Simulation summary

Task: estimate the r2SCAN ΔSCF on r2SCAN+rVV10 geometries result for a surface O atom (bonded to 3 Hf, and to Ni of the adsorbate; 1.2 Å below the adsorbate-free surface's top heavy atom) beside the adsorbed product of the step Ni(CO)4 → Ni(CO)3* + CO on hydroxylated monoclinic HfO2(-111) surface (2.3 terminal OH/nm², 2.3 bridging OH/nm²) (adsorbed at an areal density of 0.76/nm²) (remark: its lab check passed, but had no case like this; the product may have lower forms).
Answer: core-level O 1s binding energy (from the vacuum level of the adsorbate-free surface, calibrated to one measured line) 535.57 eV, core-level O 1s binding-energy shift (relative to the substrate's own line) 0.37 eV, initial-state part of the O 1s shift (relative to the substrate's own line) 0.42 eV and final-state (screening) part of the O 1s shift (relative to the substrate's own line) -0.05 eV